Calculated properties

crystal & space group & system & method & remark & surface energy [J/m2] \\
\hline
Zr2FeSi2 (zirconium iron silicide) & C2/m & (010)-oriented surface, film 7.7 angstroms in thickness & SevenNet-0 (machine-learned potential) & - & 2.14 \\
MgYRh4Sb2 & R-3m & (11-20) surface, 4.4 Å film & r²SCAN & - & 1.06 \\
V2Mo intermetallic & I4/mmm & (110)-oriented surface, film 10.6 angstroms in thickness & mBEEF & doubtful: it includes the strain energy of another functional's geometry & 2.67 \\
PdNiTe (palladium nickel telluride) & Pnma & (010)-oriented surface, film 3.7 angstroms in thickness & r²SCAN & - & 0.67 \\
pyrite-type PbO2 & - & (110)-oriented surface, film 7.6 angstroms in thickness & SG4 & doubtful: it includes the strain energy of another functional's geometry & 0.90 \\
Ca6Zn5Ga intermetallic & Cmmm & (010)-oriented surface, film 15.3 angstroms in thickness & HSE & doubtful: it includes the strain energy of another functional's geometry & 0.68 \\
YAgSe2 (yttrium silver selenide) & P-42_1m & (001)-oriented surface, film 12.8 angstroms in thickness & GGA-PBEsol & - & 0.44 \\
YAu2 intermetallic & I4/mmm & (001)-oriented surface, film 4.5 angstroms in thickness & r²SCAN+SOC & doubtful: it includes the strain energy of another functional's geometry & 1.23 \\
IrCu3 & R-3m & (11-20) surface, 7.8 Å film & vdW-DF3-opt2 & doubtful: it includes the strain energy of another functional's geometry & 2.25 \\
CsNaCd2Sb2 & P-3m1 & (11-20) surface, 4.8 Å film & DFT-LDA & doubtful: it includes the strain energy of another functional's geometry & 0.42 \\
Fe3Cr3GeAs2 & P-62m & (10-10)-oriented surface, film 15.3 angstroms in thickness & HISS & doubtful: it includes the strain energy of another functional's geometry & -0.04 \\
IrRh intermetallic & Pmmn & (001)-oriented surface, film 10.8 angstroms in thickness & rev-vdW-DF2 & doubtful: it includes the strain energy of another functional's geometry & 2.80 \\
HgPb2Br4 (mercury lead bromide) & C2/m & (001)-oriented surface, film 21.7 angstroms in thickness & PET-MAD-S 1.6 (machine-learned potential) & - & 0.16 \\
Si2C & I-4m2 & (100)-oriented surface, film 4.9 angstroms in thickness & MS0 & doubtful: it includes the strain energy of another functional's geometry & 1.99 \\
HfRu2Ge & Fm-3m & (110) surface, 4.4 Å film & HSE & doubtful: it includes the strain energy of another functional's geometry & 2.25 \\
Zr5Ru4Cu intermetallic & P4/mmm & (110)-oriented surface, film 6.8 angstroms in thickness & r²SCAN & - & 2.10 \\
Tl2S2Te & Cmc2_1 & (110)-oriented surface, film 5.9 angstroms in thickness & PET-MAD-S 1.6 (machine-learned potential) & - & 0.18 \\
LuIrAl intermetallic & P-62m & (10-10)-oriented surface, film 17.9 angstroms in thickness & HSE & doubtful: it includes the strain energy of another functional's geometry & 1.68 \\
Co2NiAg intermetallic & P4mm & (110)-oriented surface, film 3.7 angstroms in thickness & r²SCAN & doubtful: it includes the strain energy of another functional's geometry & 1.79 \\
SrAgCu2Sb2 (strontium silver copper antimonide) & P-3m1 & (10-10)-oriented surface, film 3.8 angstroms in thickness & r²SCAN & - & 0.81 \\
BaScAu intermetallic & P4/nmm & (100)-oriented surface, film 12.0 angstroms in thickness & HSE & doubtful: it includes the strain energy of another functional's geometry & 0.67 \\
Ti3W4 & Fmm2 & (100) surface, 7.9 Å film & r²SCAN & - & 3.01 \\
YNiF5 (yttrium nickel fluoride) & C2/c & (110)-oriented surface, film 10.1 angstroms in thickness & BEEF-vdW & not the ground state; doubtful: it includes the strain energy of another functional's geometry & 0.85 \\
AlZnAsSe & R3m & (11-20)-oriented surface, film 8.0 angstroms in thickness & LDA+U & doubtful: it includes the strain energy of another functional's geometry & 0.69 \\